[r²SCAN+rVV10] free-standing (011) slab of polar orthorhombic (Pca21) HfO2 with 8 cation layers, 3 adsorbed H2O per face in a 37 Å² cell, negative face given 1 H⁺ taken from the positive face, polar direction c (remark: not checked against measurements): effective coordination number in cation layer 7, counted from the positively polarized surface = 6.8, effective coordination number in cation layer 8, counted from the positively polarized surface = 6.3
[r²SCAN+rVV10] free-standing (100) slab of tetragonal (P42/nmc) Hf0.5Zr0.5O2 with 8 cation layers, Miller indices referred to a 3.6 × 3.6 × 5.2 Å cell, alternating Hf and Zr planes, 1 H2O adsorbed per 37 Å² cell on each surface (remark: not checked against measurements; it may have no barrier to the lower form; sensitive to the arrangement of H; only metastable): effective co-ordination number of cation layer 7, counting inwards from the face whose vacuum level is higher = 7.0, effective co-ordination number of cation layer 8, counting inwards from the face whose vacuum level is higher = 5.9